## ZnCu₃Te₄ in #215
r2SCAN meta-GGA results
compression modulus: 38 GPa

## Sc₈C₃O in #166
r2SCAN meta-GGA results
compression modulus: 94 GPa

## YMgPt4 in F-43m
r2SCAN meta-GGA results
compression modulus: 177 GPa

## Ga₃ZnAs₄ in #121
r2SCAN meta-GGA results
compression modulus: 70 GPa